Compound; Case; Theory; Remark; Q_Bader of Hf (ground state) [e]; net Bader charge of the core-ionized hafnium atom, core-hole charge included [e]
bare, unpassivated (001) surface of the monoclinic polymorph of HfO2; "surface Hf atom (bonded to 6 O, and to O of the adsorbate; 1.1 Å below the adsorbate-free surface's top heavy atom) beside intact adsorbed acetylacetone (enol), adsorbed at a surface density of 0.95 × 10¹⁴ per cm²"; r2SCAN on r2SCAN+rVV10 geometries; "the surface is metastable, as it has a lower form; at best metastable, as a reacted form is lower; a bond of the surface opens"; 2.63; 2.77